compound	space group	functional	result
Zr2AsSe6	C2/m	r²SCAN+rVV10	resistivity × MFP, worst axis 86.1 ×10⁻¹⁶ Ω m²
CuPS	No. 62	r2SCAN meta-GGA	shear modulus of elasticity 43.8 GPa; modulus of elasticity 113 GPa; Poisson's coefficient ν 0.29; D_calc 4.05 g/cm^3; K 87.4 GPa; universal anisotropy index (5G_V/G_R + K_V/K_R − 6) 0.94
Y3HfRu4	No. 123	r2SCAN meta-GGA	resistivity × MFP, worst axis 13.3 ×10⁻¹⁶ Ω m²
Rb2MnGeBr6	No. 225	r²SCAN+U+rVV10	energy separation to the next valence band of the same spin 0.35 eV